DFT results

Within HSE06 ΔSCF on r²SCAN geometries, an In atom (with a share of the trapped electrons; neighbours O at 2.17, 2.23, 2.25 and 2.35 Å; nearest metal Ga at 2.70 Å; 1.94 Å from the defect) at an O vacancy (charge 0; the missing O was bonded to 1 In, 1 Ga and 1 Zn; nearest metals Ga at 1.5 Å, In at 1.9 Å, Zn at 3.0 Å, Zn at 3.4 Å and Zn at 3.7 Å) in amorphous InGaZnO4 of low density (5.24 g/cm³) (remark: not checked against measurements; a learned potential made the glass) is found to have a core-level In 3d binding-energy shift (relative to its element's mean in the defect-free film) of 0.14 eV.